Simulation summary

At the r2SCAN meta-GGA level, a Zn atom (bonded to 4 O; 3.19 Å from the defect) (the lower in shift of 2 such) at an O vacancy holding two H (charge +2; as one H on metal and a hydroxyl; the missing O was bonded to 3 Zn; nearest metals Zn at 1.8 Å, Zn at 2.2 Å, Zn at 2.5 Å, Zn at 3.2 Å and In at 3.7 Å) in melt-quenched amorphous InGaZnO4 (quench rate 270 K/ps) (remark: not checked against measurements; a learned potential made the glass; without the cell's charged background, about 0.2 eV higher per unit of positive charge; with the core hole its sign may differ) shows an initial-state ΔBE(Zn 1s) vs. the Zn mean in the defect-free film of -0.03 eV and an initial-state zinc 1s core-electron binding energy minus that of the same atom without the defect of 0.08 eV.